First-principles data

When the gas-phase dissociative ionization e⁻ + PdMe2 → PdMe⁺ + CH3 + 2 e⁻ is calculated with B2GP-PLYP-D3(BJ)//ωB97X-D3(BJ) (remark: not checked against measurements), the thermochemical threshold at 0 K is 10.12 eV.